We ran r2SCAN+U on YMnW2O8 (space group P2) and found that its energy of formation is -2.61 eV/atom. When iridium ditelluride (space group P-3m1, No. 164) is calculated with rev-vdW-DF2, the energy of formation is -0.24 eV/atom.